Simulation summary

Compound  Space group  Theory  Result
CoFe₂Ge  F4̄3m  r²SCAN+DMFT at 600 K with a fixed double counting  DMFT magnetic-ion character of the band-edge states (lesser of the two edge values, 0 if there is no gap or a broad band defines it) 0.00 %; DMFT average long-lived local moment per Fe atom 1.72 Bohr magnetons
DyAl2PBr6  P3  r²SCAN+rVV10  mean atomic volume 28.8 Å³ per atom
SrCoMnN2  P-1  r2SCAN  magnetic moment per atom 0.00 μB/atom
Al₃Co₆Fe₂Zr  Immm  r2SCAN  magnetic moment per atom 0.92 μB/atom